Simulation summary

| Crystal | Symmetry | System | Method | Remark | Result |
|---|---|---|---|---|---|
| an interstitial O2 molecule in amorphous In-Zn oxide (In:Zn = 1:2) | - | Fermi level at the conduction band minimum, against O2 gas | r²SCAN | a learned potential made the glass; not checked against measurements, and a related check on crystals missed; without dispersion | standard deviation of the formation energy across sites adjacent to voids in charge state 0 0.44 eV |
| RuCl4 on Al-terminated RuAl(100) with 2.8 preadsorbed CH3CH(CH2)CH3 per nm² | - | surface cell area 1.07 nm² | optB88-vdW//rev-vdW-DF2 | the same calculation in rev-vdW-DF2 missed its lab check on clean surfaces; the layer rearranges into a higher form than its reference, and a lower one may exist | binding energy to the surface (negative if bound) -5.92 eV; change in adsorption energy relative to the clean surface (positive = weaker binding) 1.02 eV |
| antiferrodistortive STO | - | H_i–Mg_Ti complex, charge -1, Cs symmetry, local vibrational mode: the highest of 3, mainly a stretch of O-H | RPBE at r2SCAN's lattice | the perfect host has unstable modes in r2SCAN; rough, as the stretch pulls hard on its neighbours | harmonic wavenumber 3404 cm⁻¹ |
| lone W adatom on stepped Ir(111) at the B step (triangular microfacet) | - | - | GGA-PBEsol | the same calculation in r2SCAN+rVV10 missed its lab check on metal adatoms; the adatom is metastable, as it's lower once it enters or rearranges the surface | Ead at the lower side of the step edge (isolated-atom reference, negative = stable) -8.620 eV |
| reaction Ru(cymene)(tmm)* → Ru(cymene)* + tmm* on Ru(0001) precovered with 7.5 O per nm² | - | 1.59 nm² cell, cymene: p-cymene, tmm: trimethylenemethane | harmonic transition-state theory on RPBE//rev-vdW-DF2 | any barrier to entering the layer is left out; only an estimate, as no saddle converged; may be too fast, as any rise to the separated fragments isn't counted | log10 of the reactive sticking coefficient at 300 °C, neglecting site blocking by the layer -10.8 |
| the second transition state in the aqueous oxidation of the Si-Si bond of SiH(SiH3)2-SiH3 (a cluster model of silicon) by H2O2 | - | 4 further explicit waters, etchant at 1 mol/L, multistep oxidation; at this point: Si-O forms, Si-Si breaks, O-O breaks and 2 H transfers | B3LYP-D4/C-PCM | - | silicon–silicon separation along the bond to the leaving group 2.471 Å; imaginary frequency (absolute value) 526 cm⁻¹; silicon–oxygen separation along the forming bond 2.563 Å; ∠(forming bond, bond to LG) 42 deg |
| As2Se3 with an amorphous structure | - | reaction Se-Se + HF → Se-F + H-Se of one molecule with one Se-Se bond, bond length 2.33 Å at one typical site, Se under attack bonded to 1 Se and 1 As, leaving Se to 1 Se and 1 As, inclined 103° to the bond | r2SCAN+rVV10 | a learned potential made the glass; the highest of 2 saddles | ZPE correction to the barrier measured from the separated reactants (free gas and empty glass) -0.03 eV |
| ordered Mg0.125Zn0.875Se | #216 | Ag_Zn defect, ordered alloy, 4-fold Se-coordinated 4b site, mean host bond length 2.47 Å, optimal growth conditions for incorporation on this site, μ(Ag) = -0.18 eV and μ(Zn) = -1.66 eV with respect to the elements | r2SCAN with HSE06 band edges | not checked against measurements | charge-state -1 formation energy (EF at the VB maximum) 1.55 eV; formation energy with the Fermi level at midgap 0.30 eV |
| bare θ-TaN(0001), ending in Ta | - | ordered monolayer of the carboxylic acid C7H6O2 (R-COOH → RCOO* + ½ H2, R = phenyl) | optB88-vdW on rev-vdW-DF2 geometries | not checked against measurements; the uncoated surface has a lower, rebuilt form; a small difference, which magnifies errors; at one density or more, a carboxylate has bent over, and binds through its carbon too; at one density or more, a packing with broken molecules is lower, so the layer may not last; at one density or more, a ring has leant over, and binds through its carbons | ΔE per added molecule (3.84 → 4.48 molecules/nm², ΔE < 0 favorable) -2.7 eV |
| metathesis reaction MoF5 + SiCl4 → MoClF4 + SiCl3F in the gas phase | - | - | ωB97M-V//ωB97X-D3(BJ) | not checked against measurements | ΔH_rxn at 298 K -52.0 kJ mol⁻¹; ΔG_rxn (100 °C, 1 bar) -54.0 kJ mol⁻¹; ΔG_rxn (200 °C, 1 bar) -54.8 kJ mol⁻¹; ΔG_rxn (300 °C, 1 bar) -55.8 kJ mol⁻¹; ΔG_rxn (400 °C, 1 bar) -56.8 kJ mol⁻¹ |
| clean α-Al2O3(0001) surface | - | C atom (bonded to 3 H and Al, and to Al of the surface) of intact adsorbed AlMeCl2, areal coverage of 0.73 per square nanometer | r2SCAN+rVV10 | - | minimum bond distance r_min(C–H) 1.09 Å; d_max(C–H) 1.12 Å; carbon–aluminum bond length 2.16 Å; C–Al(surf) bond length 2.14 Å; perpendicular height above the outermost heavy atom of the adsorbate-free substrate 2.3 Å |
| MgZnO2:W (space group Pmc2₁) with W substituting 6.25% of Zn, [W_Zn] = 1.3×10²¹ cm⁻³ | - | ordered alloy, periodic array of neutral dopants, at the undoped r2SCAN lattice, site symmetry 1, no spin-orbit coupling | LAK on r2SCAN geometries | not checked against measurements; another form is close in energy, and other methods may prefer it | theoretical lowest maj.-spin in-gap IB mean energy, E − E_VBM 1.80 eV; theoretical bottom of the lowest majority-spin impurity band in the gap, above the valence band edge 1.62 eV; theoretical maximum energy of the lowest majority-spin defect band in the gap above the valence band edge 1.93 eV; degree of filling of the lowest majority-spin impurity band in the forbidden gap 100 %; W weight of the lowest majority-spin impurity band in the band gap 55 %; share of the lowest majority-spin impurity band in the gap residing on W's neighboring atoms 20 % |
| the gas-phase protolysis TiBr3F + HF → TiBr2F2 + HBr | - | - | PBE0-D3(BJ)//ωB97X-D3(BJ) | the same calculation in ωB97M-V missed its lab check on activation energies | activation enthalpy ΔH‡ at 298 K for the singlet pathway from isolated reactants 26.0 kJ mol⁻¹ |
| ZnO | P63mc | wurtzite structure, in tension along [2-1-13], other stresses relaxed | r²SCAN | - | bond distance r_Zn–O (bond with the largest elongation, ε_tensile = 0%) 1.973 Å; bond distance r_Zn–O (bond with the largest elongation, ε_tensile = 1%) 1.975 Å; bond distance r_Zn–O (bond with the largest elongation, ε_tensile = 2.5%) 1.979 Å; bond distance r_Zn–O (bond with the largest elongation, ε_tensile = 5%) 1.985 Å; bond distance r_Zn–O (bond with the largest elongation, ε_tensile = 7.5%) 1.994 Å; bond distance r_Zn–O (bond with the largest elongation, ε_tensile = 10%) 2.006 Å |
| SiCl3OH* → SiCl3* + OH* on O-precovered, Si-terminated Mo3Si(110) (11.8 O/nm²) | - | surface cell area 1.35 nm² | harmonic transition-state theory on r2SCAN+rVV10//rev-vdW-DF2 | the same calculation in rev-vdW-DF2 missed its lab check on clean surfaces' barriers; the surface itself rearranges; it may split as it lands; the layer has a lower arrangement that the search missed; only an estimate, as no saddle converged | log10(k1/s⁻¹), forward step, T = 200 °C -7.1; log10(k1/s⁻¹), forward step, T = 300 °C -3.5; log10(k1/s⁻¹), forward step, T = 400 °C -1.0 |
| m-hafnia | - | V_O–Mg_Hf complex, oxygen site having 3 hafnium neighbours, mean distance 2.08 Å, excess of spin-up over spin-down worth 0 μB at charge +2 and 1 μB at charge +1 | HISS | one charge is never the lowest (negative U); the carrier changes its orbital on the way; one vibration describes it poorly; the host also self-traps holes; such barriers missed their lab check, and real ones can be far lower | ΔEb for hole capture, q = +1 (classical, from potential energy curves along the configuration coordinate) 0.57 eV |
| amorphous In-Ga-Zn oxide (In:Ga:Zn = 2:3:1) | - | O atom (bonded to 1 In and 2 Ga; 3.94 Å from the defect) at an O vacancy (charge +2; the missing O was bonded to 2 In and 2 Zn; nearest metals In at 1.8 Å, Zn at 2.0 Å, Zn at 2.3 Å, In at 3.0 Å and Ga at 3.3 Å) | LAK on r2SCAN geometries | such values missed their lab check; a learned potential made the glass; the sign means little, as η is near 1 | NQCC C_Q for ¹⁷O 3.83 MHz |
| In(OH)F(H2O)-OIn(OH)2(H2O) (solvent: water) | - | prior to attack on the bond marked by the dash | ωB97M-V/SMD//B3LYP-D4 | - | In-O WBO (bond to leaving group) 0.41; central In atomic charge (IAO) 1.70 e; intrinsic atomic orbital (IAO) charge of the departing oxygen -0.91 e; HOMO energy -10.816 eV; lowest virtual orbital energy εL (possibly a diffuse state) -0.201 eV |
| amorphous oxide with a metal composition of In:Ga:Zn = 1:3:6 | - | O atom (bonded to 4 Zn; 3.60 Å from the defect) at an O vacancy (charge +2; the missing O was bonded to 1 Ga and 3 Zn; nearest metals Zn at 2.0 Å, Zn at 2.1 Å, Zn at 2.1 Å, Ga at 2.5 Å and Zn at 3.2 Å) | r²SCAN | such values missed their lab check; a learned potential made the glass; the sign means little, as η is near 1 | NQCC C_Q for ¹⁷O -1.87 MHz; EFG asymmetry parameter η 0.97 |
| amorphous In-Zn oxide (In:Zn = 5:1) | - | O atom (bonded to 3 In; 3.91 Å from the defect) at interstitial H (charge -1; as a hydroxyl; nearest metals In at 2.7 Å, In at 2.7 Å, In at 2.9 Å, In at 3.3 Å and In at 3.3 Å) | r²SCAN | not checked against measurements; a learned potential made the glass; metals trap two of the electrons, and in HSE06 such forms are almost never as stable as charge +1; includes a lasting rearrangement of the glass; without the cell's charged background, about 0.2 eV higher per unit of positive charge; with the core hole its sign may differ | initial-state O 1s core-level binding energy shift relative to the O average in the defect-free film -0.17 eV; initial-state O 1s core-level binding energy shift relative to the same atom in the defect-free structure -0.21 eV |
| surface reaction Al(CH3)2ClI* → Al(CH3)2Cl* + I* on aluminum-terminated D023-ZrAl3(110) | - | - | harmonic transition-state theory on RPBE//rev-vdW-DF2 | the saddle is mainly another motion than the bond's breaking | log10(k1/s⁻¹), forward step, T = 200 °C 6.9; log10(k1/s⁻¹), forward step, T = 300 °C 7.9; log10(k1/s⁻¹), forward step, T = 400 °C 8.7; log10 of the reverse rate constant in s⁻¹ at 300 °C, per site at unit coverages 5.3 |
| C_O with added H near the a-HfO2/a-InGaZn4O7 interface | - | depth in a-InGaZn4O7 = 6.2 Å, relative to interface 1 | HSE | one site in one model | total spin magnetic moment (q = +5) 0.00 Bohr magnetons |
| reaction Co(iPr-dad)2* → Co(CH3CH(CH3)NCHCNCH(CH3)CH3)(iPr-dad)* + H* on Si-terminated CoSi2(111) precovered with 4.0 CH3 per nm² | - | 1.49 nm² cell, iPr-dad: 1,4-diisopropyl-1,4-diazabutadiene | harmonic transition-state theory on RPBE//rev-vdW-DF2 | the layer rearranges into a higher form than its reference, and a lower one may exist; may be too fast, as any rise to the separated fragments isn't counted; the reactant is unbound in this method, so this means little | log10(k1/s⁻¹), forward step, T = 200 °C -0.9; log10(k1/s⁻¹), forward step, T = 300 °C 1.4; log10(k1/s⁻¹), forward step, T = 400 °C 3.1 |
| amorphous In-Ga mixed oxide with a molar In-to-Ga ratio of 1:1 | - | O atom (neighbours Ga at 1.86 Å (which has 4 O), Ga at 1.93 Å (4 O), In at 2.15 Å (5 O); 2.95 Å from the defect) at an O vacancy with one H 3.2 Å away (charge 0; as H on metal; the missing O was bonded to 1 In and 2 Ga; the metals nearest to the vacant site are In at 1.6 Å, Ga at 2.0 Å, Ga at 2.7 Å, Ga at 3.5 Å and In at 3.7 Å) | LAK on r2SCAN geometries | a learned potential made the glass; this form is never the stable one in HSE06 | s-channel spin population in the atom's projector augmented-wave sphere 0.005 electrons; l = 1 projected spin population in the atom's PAW augmentation sphere 0.059 electrons |